Computed values

[r2SCAN+rVV10] CrVS₄ (P6̄m2, No. 187), T/K = 300: cubic forces at classical thermal displacements percent of harmonic = 13, four phonon percent of heat carrying phonons scattering = 3, tunnelling percent of conductivity = 0.00
[r2SCAN with spin–orbit coupling] BaH₂SiP₄O₁₄ (P1̄, No. 2), electron carriers: Seebeck coefficient at 900 K (doping 1e+18 per cm³) = -559 μV/K, Seebeck coefficient at 900 K (doping 1e+19 per cm³) = -362 μV/K, Seebeck coefficient at 900 K (doping 1e+20 per cm³) = -175 μV/K, Seebeck coefficient at 900 K (doping 1e+21 per cm³) = -36 μV/K